Simulation summary

At the r2SCAN meta-GGA level, AgCNSe in Pnnm shows a softest optical mode frequency at q = 0 (negative if unstable) of -65.93 cm^-1.
At the DFT (PBEsol) level, the iridium palladium silicide IrPdSi<sub>2</sub> in Pmn2<sub>1</sub> shows a Debye temperature from elastic constants of 424.0 K.
At the DFT (PBEsol) level, the potassium indium oxide KInO<sub>2</sub> in P6<sub>3</sub>/mmc shows an atomic volume of 14.3 Å3/atom.
At the HSE06 hybrid DFT level, Cu2CdGeSe2Te2 in C2 shows a computed E<sub>g</sub>^dir of 0.745 eV and an orientationally averaged effective hole mass (harmonic average) of 0.208 m₀.